Computed values

FeSnPb$_{2}$O$_{6}$ in R3 by r²SCAN+rVV10 → volume 15.3 Å³/atom
PdNb$_{2}$Te$_{6}$ in C2/m, 2D slab, 1L nanosheet by rVV10 → computed band gap 0.00 eV